Calculated properties

layered hexagonal (held flat) GaN with Gd on 8.33% of the cation sites, stress-free, one quasi-random Ga44Gd4N48 cell | PBEsol (remark: not checked against measurements) | energy relative to the wurtzite-type (B4) structure: 397.5 meV per formula unit
layered hexagonal AlN alloyed with Sc (41.7% of the cation sublattice), flat layers imposed, stress-free, one quasi-random Al28Sc20N48 cell | HSE06 on r²SCAN+rVV10 geometries (remark: not checked against measurements) | energy relative to the wurtzite-type (B4) structure: 36.4 meV per formula unit
rs-AlN with 50 cation% Ga, stress-free, one quasi-random Al24Ga24N48 cell | LDA (remark: the same calculation in r2SCAN+rVV10 missed its lab check) | energy relative to the wurtzite-type (B4) structure: 580.7 meV per formula unit
layered hexagonal phase of GaN containing lithium at 12.5% and niobium at 12.5% of the cation sites, constrained to stay flat, stress-free, one quasi-random Ga36Li6Nb6N48 cell | r2SCAN (remark: not checked against measurements) | energy relative to the wurtzite-type (B4) structure: 205.2 meV per formula unit
layered hexagonal (held flat) GaN with Y on 33.3% of the cation sites, stress-free, one quasi-random Ga32Y16N48 cell | HSE06 on r²SCAN+rVV10 geometries (remark: not checked against measurements) | energy relative to the wurtzite-type (B4) structure: 252.8 meV per formula unit
layered hexagonal GaN alloyed with Lu (33.3% of the cation sublattice), flat layers imposed, stress-free, one quasi-random Ga32Lu16N48 cell | r2SCAN (remark: not checked against measurements) | energy relative to the wurtzite-type (B4) structure: 246.9 meV per formula unit
zb-GaN:Ti with Ti on 12.5% of cation sites and compensating cation vacancies on 4.17%, stress-free, one quasi-random Ga40Ti6N48 cell | r2SCAN (remark: not checked against measurements) | energy relative to the wurtzite-type (B4) structure: 37.7 meV per formula unit
cation-deficient rocksalt AlN with 12.5% Hf and 4.17% compensating vacancies on the cation sublattice, stress-free, one quasi-random Al40Hf6N48 cell | LDA (remark: the same calculation in r2SCAN+rVV10 missed its lab check) | energy relative to the wurtzite-type (B4) structure: 107.9 meV per formula unit
zinc blende Al0.67Sc0.33N with compensating vacancies on 2.08% of the cation sites and compensating vacancies on 2.08% of the N sites, stress-free, one quasi-random Al31Sc16N47 cell | r²SCAN+rVV10 (remark: not checked against measurements) | energy relative to the wurtzite-type (B4) structure: 133.8 meV per formula unit
zinc blende GaN with Sc on 37.5% of the cation sites, stress-free, one quasi-random Ga30Sc18N48 cell | PBEsol (remark: not checked against measurements) | energy relative to the wurtzite-type (B4) structure: 61.1 meV per formula unit
rs-ZnO with 16.7 cation% Sr, stress-free, one quasi-random Zn40Sr8O48 cell | r2SCAN (remark: the same calculation in r2SCAN+rVV10 missed its lab check) | energy relative to the wurtzite-type (B4) structure: 171.9 meV per formula unit
layered hexagonal (held flat) Ga0.75Sc0.25N with B on 8.33% of the cation sites, stress-free, one quasi-random Ga32Sc12B4N48 cell | r2SCAN (remark: not checked against measurements) | energy relative to the wurtzite-type (B4) structure: 261.2 meV per formula unit
zinc-blende-type GaN alloyed with Nd at a cation fraction of 33.3%, stress-free, one quasi-random Ga32Nd16N48 cell | r2SCAN (remark: not checked against measurements; sensitive to the k-mesh or electronic state) | energy relative to the wurtzite-type (B4) structure: 52.1 meV per formula unit
rs-Al0.75Sc0.25N with 2.08 cation% B, stress-free, one quasi-random Al35Sc12BN48 cell | HSE06 on r²SCAN+rVV10 geometries (remark: the same calculation in r2SCAN+rVV10 missed its lab check) | energy relative to the wurtzite-type (B4) structure: 169.5 meV per formula unit
rock salt Al0.75Sc0.25N with compensating vacancies on 4.17% of the cation sites and compensating vacancies on 4.17% of the N sites, stress-free, one quasi-random Al34Sc12N46 cell | r²SCAN+rVV10 (remark: this method missed its lab check) | energy relative to the wurtzite-type (B4) structure: 91.5 meV per formula unit
(Mg, Ti)-codoped AlN in the rocksalt structure (25% and 25% of cation sites, respectively), stress-free, one quasi-random Al24Mg12Ti12N48 cell | r²SCAN+rVV10 (remark: this method missed its lab check) | energy relative to the wurtzite-type (B4) structure: 7.0 meV per formula unit